{"compound": "hexagonal Sn3Co2RuSc3", "space_group": "P-62m", "system": "(10-10) surface, 19.2 Å film", "method": "vdW-DF2", "E_vac − E_F [eV]": 3.7}
{"compound": "IrCoGe2", "space_group": "Fm-3m", "system": "(110) surface, 4.2 Å film", "method": "PBEsol", "E_vac − E_F [eV]": 5.0}
{"compound": "EuFeO3", "space_group": "Pnma", "system": "(100) surface, 8.0 Å film", "method": "HSE06", "remark": "not the ground state; doubtful: the run may have ended in a false, metastable or unconverged electronic or spin state", "E_vac − E_F [eV]": 4.8}
{"compound": "orthorhombic MoW2Ta", "space_group": "Immm", "system": "(010) surface, 6.7 Å film", "method": "PBEsol", "E_vac − E_F [eV]": 4.8}
{"compound": "TaZn3", "space_group": "P63/mmc", "system": "(0001) surface, 15.5 Å film", "method": "r2SCAN+SOC", "E_vac − E_F [eV]": 4.3}
{"compound": "tetragonal Ni5Pt", "space_group": "P4/mmm", "system": "(110) surface, 5.5 Å film", "method": "PBEsol", "E_vac − E_F [eV]": 5.2}
{"compound": "Pt2B", "system": "thin (10-11)-oriented layer, about 10 Å thick, with Pd for the outermost Pt", "method": "WC", "E_vac − E_F [eV]": 5.0}
{"compound": "trigonal Pt2RuSc3", "space_group": "P-3m1", "system": "(10-10) surface, 7.9 Å film", "method": "HSE06", "E_vac − E_F [eV]": 3.5}